{"compound": "interstitial H near a-SiO2 on a-InGaZnO4, model 2", "system": "on the a-InGaZnO4 side, 0.2 Å from interface 1, bonds: 1 O at charge +1, 1 In and 1 Zn at charge -1, Fermi level at the valence band maximum of a-InGaZnO4, chemical potential from H2 molecules", "method": "HISS", "remark": "one site in one model; not checked against measurements", "formation energy (charge -1) [eV]": 3.84}
{"compound": "CN adsorbed on the Ir(111) surface precovered with 3.9 × 10^14 C atoms/cm²", "system": "periodic surface cell of 1.03 square nanometres", "method": "r2SCAN+rVV10//rev-vdW-DF2", "remark": "the same calculation in rev-vdW-DF2 missed its lab check on clean surfaces; the search may have missed a lower arrangement of the layer", "formation energy (against CH4(g), NH3(g) and H2(g)) [eV]": 2.95, "change in adsorption energy from the clean surface (positive if weaker) [eV]": 0.42}
{"compound": "F_O defect in a-In-Ga-Zn-O with a cation ratio of In:Ga:Zn = 1:2:1", "system": "at an O site with original bond lengths of 1.84 and 1.87 Å (Ga–O) and 2.33 Å (Zn–O), EF at the CBM, relative to ½F2 and ½O2", "method": "HISS", "remark": "a learned potential made the glass; not checked against measurements; one site in one model", "formation energy (charge +1) [eV]": -0.80}
{"compound": "an O vacancy near the interface of amorphous HfO2 on amorphous In3GaZn2O8", "system": "3.4 Å into the amorphous HfO2 from interface 2, at a site bonded to 4 Hf, Fermi level at the VBM of amorphous In3GaZn2O8, against O2 molecules", "method": "DFT-HSE06", "remark": "one site in one model; a lower structure may be missing; not checked against measurements", "formation energy (charge +2) [eV]": -1.60}
{"compound": "(CH3)3CN* on Si-terminated TaSi2(10-12)", "method": "RPBE//rev-vdW-DF2", "remark": "the same calculation in rev-vdW-DF2 missed its lab check", "formation energy (against CH4(g), NH3(g) and H2(g)) [eV]": 3.50}
{"compound": "H adatom on Mo(321) precovered with 5.4 C atoms per nm²", "system": "periodic surface cell of 1.11 square nanometres", "method": "RPBE//rev-vdW-DF2", "remark": "the same calculation in rev-vdW-DF2 missed its lab check on clean surfaces; the surface itself rearranges; the layer rearranges into a lower form than its reference; the layer has a lower arrangement that the search missed", "formation energy (against H2(g)) [eV]": -0.90, "change in adsorption energy from the clean surface (positive if weaker) [eV]": -0.21}
{"compound": "Mo((CH3)3CNH)(NH2) adsorbed on Mo/N-terminated β-Mo2N(001)", "method": "RPBE//rev-vdW-DF2", "remark": "the same calculation in rev-vdW-DF2 missed its lab check; the program warned about an electronic state", "formation energy (against Mo(s), CH4(g), NH3(g) and H2(g)) [eV]": 3.37}
{"compound": "oxygen vacancy near the a-Al2O3/a-In3GaZn2O8 interface", "system": "a-Al2O3 side, 1.4 Å from interface 2, site with 3 Al nearest neighbors, Fermi level at the valence band maximum of a-In3GaZn2O8, O2 molecule reference", "method": "DFT-HSE06", "remark": "one site in one model; includes a wider rearrangement of the stack; not converged with the cell's size; not checked against measurements", "formation energy (charge +1) [eV]": 3.75}
{"compound": "substitutional N on the O site in amorphous In-Ga-O (In:Ga = 3:1)", "system": "O site, d(O–Ga) = 1.84, 1.98 Å and d(O–In) = 2.24, 2.43 Å in the defect-free cell, EF = E_CBM, chemical potentials from ½N2 and ½O2", "method": "HISS", "remark": "a learned potential made the glass; not checked against measurements, and a related check on crystals missed; a single hole may be bound too weakly; one site in one model", "formation energy (charge 0) [eV]": 4.73}
{"compound": "interstitial molecular O2 in amorphous InGaZnO4 quenched at 3 K/ps", "system": "void-adjacent site where it sits as triplet O2 in charge state 0, neither O bonded to a metal, EF at the CBM, relative to O2 gas", "method": "DFT-HSE06", "remark": "a learned potential made the glass; not checked against measurements, and a related check on crystals missed; without dispersion; one site in one model", "formation energy (charge 0) [eV]": 0.90, "formation energy (charge -1) [eV]": 0.30, "formation energy (charge -2) [eV]": -0.05}
{"compound": "CCHCHC_ads on nickel (111)", "method": "optB88-vdW//rev-vdW-DF2", "remark": "the same calculation in rev-vdW-DF2 missed its lab check", "formation energy (against CH4(g) and H2(g)) [eV]": 4.88}
{"compound": "F on O's site in amorphous In-Ga-Zn oxide (In:Ga:Zn = 5:1:3)", "system": "at an O site originally bonded to Ga at 1.92 Å, Zn at 2.14 Å, In at 2.26 Å, In at 2.28 Å, Fermi level at the conduction band minimum, against ½F2 and ½O2", "method": "HISS", "remark": "a learned potential made the glass; not checked against measurements; one site in one model", "formation energy (charge +1) [eV]": -0.40, "formation energy (charge -1) [eV]": 0.44}
{"compound": "substitutional hydrogen on an oxygen site, H_O, in amorphous indium gallium zinc oxide (In:Ga:Zn = 1:4:1)", "system": "mean over sites, EF = Ec, versus ½O2 and ½H2", "method": "DFT-r2SCAN", "remark": "a learned potential made the glass; not checked against measurements; some of its traps are shallow in r2SCAN, and may ionise in a larger cell", "formation energy (charge -1) [eV]": 4.98}
{"compound": "O at an interstitial site in amorphous In-Zn oxide (In:Zn = 1:5 at. ratio)", "system": "at a site where it rests at charge 0 as a peroxide ion, with O bonded to Zn at 1.99 Å, Zn at 2.01 Å, Zn at 2.30 Å, and O bonded to Zn at 1.96 Å, Zn at 2.05 Å, Fermi level at the conduction band minimum, against ½O2", "method": "DFT-HSE06", "remark": "a learned potential made the glass; not checked against measurements, and a related check on crystals missed; one site in one model", "formation energy (charge 0) [eV]": 0.87, "formation energy (charge -2) [eV]": 0.15}
{"compound": "SiClOC(CH3)(CHC(CH3)(O)) adsorbed on Ru/Si-terminated CsCl-type RuSi(110)", "method": "r2SCAN+rVV10//rev-vdW-DF2", "remark": "the same calculation in rev-vdW-DF2 missed its lab check", "formation energy (against CH4(g), H2O(g), SiH4(g), HCl(g) and H2(g)) [eV]": 3.03}
{"compound": "Ru(cyclo[C(CH2)CHCHCHCH])(MeCp) adsorbed on Ru(0001)", "method": "RPBE//rev-vdW-DF2", "remark": "the same calculation in rev-vdW-DF2 missed its lab check", "formation energy (against Ru(s), CH4(g) and H2(g)) [eV]": 14.32}
{"compound": "CH3N(CH)CH2 on the mixed aluminum/rhodium-terminated RhAl (110) surface", "method": "RPBE//rev-vdW-DF2", "remark": "the same calculation in rev-vdW-DF2 missed its lab check", "formation energy (against CH4(g), NH3(g) and H2(g)) [eV]": 4.38}
{"compound": "a-In-Ga-Zn-O (In:Ga:Zn = 1:1:4) containing an F_i defect", "system": "fluoride when the charge is -1, with F bonds of 2.07 Å to Zn, 2.16 Å to In and 2.48 Å to a second Zn, Fermi level at the CB minimum, μ_F taken from ½F2", "method": "HSE06 (relaxed in HSE06)", "remark": "a learned potential made the glass; not checked against measurements; one site in one model", "formation energy (charge -1) [eV]": -3.43}
{"compound": "Ta(NH2)Cl4 adsorbate on an ε-TaN(10-11) slab with N termination", "method": "optB88-vdW//rev-vdW-DF2", "remark": "the same calculation in rev-vdW-DF2 missed its lab check; a bond is so stretched that an adsorbate may be little more than its pieces; some starts fell apart, so it may be short-lived", "formation energy (against Ta(s), HCl(g), NH3(g) and H2(g)) [eV]": -8.67}
{"compound": "O-vacancy defect near the interface between HfSiO4 and Si(001)", "system": "0.4 Å into the amorphous HfSiO4 from interface 1, the upper (001) face of Si against HfSiO4, at a site bonded to 1 Hf + 1 Si, Fermi level at the VBM of Si, against O2 molecules", "method": "HISS", "remark": "one site in one model; a lower structure may be missing; not checked against measurements", "formation energy (charge +2) [eV]": 4.90}
{"compound": "one H sitting in an O vacancy of amorphous Ga-Zn oxide having Ga:Zn = 1:5", "system": "avg. of 5 sites, NN = 1 Ga + 2 Zn, εF at CBM, vs. 1/2 O2 and 1/2 H2", "method": "DFT-HSE06", "remark": "a learned potential made the glass; not checked against measurements", "formation energy (charge +1) [eV]": 3.09}
{"compound": "SiI2OC(CH3)(CHC(CH3)(O)) adsorbed at the PtSi(011) facet terminated by silicon atoms (cell edges ordered b < a < c)", "method": "optB88-vdW//rev-vdW-DF2", "remark": "the same calculation in rev-vdW-DF2 missed its lab check", "formation energy (against CH4(g), H2O(g), SiH4(g), HI(g) and H2(g)) [eV]": 0.01}
{"compound": "CNH2 on the Si/Ti-terminated C54 TiSi2(131) surface (a < b < c setting)", "method": "optB88-vdW//rev-vdW-DF2", "remark": "the same calculation in rev-vdW-DF2 missed its lab check", "formation energy (against CH4(g), NH3(g) and H2(g)) [eV]": 0.79}
{"compound": "AlO* on Al-terminated RuAl(100)", "method": "rev-vdW-DF2", "remark": "this method missed its lab check", "formation energy (against Al(s), H2O(g) and H2(g)) [eV]": -1.19}
{"compound": "a-In-Ga-Zn-O (In:Ga:Zn = 2:2:1) containing an F_i defect", "system": "fluoride site in the -1 state, F–cation distances 1.96 Å (Zn) and 2.10 Å (In), EF at the CB edge, ref. ½F2", "method": "DD-PBE0", "remark": "a learned potential made the glass; not checked against measurements; one site in one model", "formation energy (charge -1) [eV]": -3.83}
{"compound": "(CH3)3CNH adsorbate on the Si termination of hexagonal MoSi2(10-11)", "method": "RPBE//rev-vdW-DF2", "remark": "the same calculation in rev-vdW-DF2 missed its lab check", "formation energy (against CH4(g), NH3(g) and H2(g)) [eV]": 3.12}
{"compound": "CHCCHC on the mixed aluminum/iridium-terminated IrAl (110) surface", "method": "optB88-vdW//rev-vdW-DF2", "remark": "the same calculation in rev-vdW-DF2 missed its lab check", "formation energy (against CH4(g) and H2(g)) [eV]": 5.63}
{"compound": "interstitial O2 in a-InGaZnO with In:Ga:Zn = 3:1:1", "system": "void-adjacent site where it sits as triplet O2 in charge state 0, neither O bonded to a metal, EF at the CBM, relative to O2 gas", "method": "DFT-HSE06", "remark": "a learned potential made the glass; not checked against measurements, and a related check on crystals missed; without dispersion; one site in one model", "formation energy (charge -2) [eV]": 0.53}
{"compound": "N_O defect in a-In-Ga-Zn-O with a cation ratio of In:Ga:Zn = 2:3:1", "system": "at an O site originally bonded to Ga at 1.86 Å, In at 2.05 Å, Ga at 2.23 Å, Fermi level at the conduction band minimum, against ½N2 and ½O2", "method": "DFT-HSE06", "remark": "a learned potential made the glass; not checked against measurements, and a related check on crystals missed; one site in one model; may include the glass's own relaxation", "formation energy (charge +1) [eV]": 5.11, "formation energy (charge -1) [eV]": 3.37}
{"compound": "O at an interstitial site in amorphous In-Ga oxide (In:Ga = 1:1 at. ratio)", "system": "mean over 6 sites with 1 In + 2 Ga around the defect's anion, Fermi level at the conduction band minimum, against ½O2", "method": "DFT-HSE06", "remark": "a learned potential made the glass; not checked against measurements, and a related check on crystals missed", "formation energy (charge -2) [eV]": -0.57}
{"compound": "CHCHCHCCO_ads on copper (111)", "method": "rev-vdW-DF2", "remark": "this method missed its lab check", "formation energy (against CH4(g), H2O(g) and H2(g)) [eV]": 8.02}
{"compound": "Si-site C near the boundary between SiO2 and polar-face 4H-SiC", "system": "6.4 Å into the 4H-SiC from interface 2, the C face, (000-1), of 4H-SiC against SiO2, at a site bonded to 4 C, Fermi level at the VBM of 4H-SiC, against graphite and Si", "method": "DFT-r2SCAN", "remark": "one site in one model; not checked against measurements", "formation energy (charge 0) [eV]": 3.85}